{"compound": "wurtzite aluminum nitride", "system": "substitutional Mg impurity at the Al site next to a substitutional Zr impurity at the Al site, charge 0", "method": "DFT-r2SCAN", "remark": "such values missed their lab check, which had only other elements", "average change in aluminum 2p binding energy from its perfect-crystal value for 2 atoms 2.7 Å from the defect center (initial-state approximation) [eV]": -0.07, "initial-state Al 2p core-level binding energy shift relative to the pristine crystal for an atom 3.4 Å from the defect center [eV]": -0.23, "initial-state Al 2p core-level binding energy shift relative to the pristine crystal for an atom 3.7 Å from the defect center [eV]": 0.10, "average change in aluminum 2p binding energy from its perfect-crystal value for 2 atoms 4.1 Å from the defect center (initial-state approximation) [eV]": -0.29, "average change in aluminum 2p binding energy from its perfect-crystal value for 2 atoms 4.3 Å from the defect center (initial-state approximation) [eV]": -0.23}